Simulation summary

Calculations on Ni₇V in Fm3̄m with MEAM (force field) yield a bulk modulus of 183 GPa. Calculations on AuO₃Se in P2₁/m with PBEsol yield a density of 8.070 g/cm³, a mean distance to the nearest neighbour of 1.865 Å, a lattice constant a of 5.742 Å, a lattice constant b of 7.049 Å, a lattice constant c of 6.746 Å and a β of the conventional cell of 102.5 °.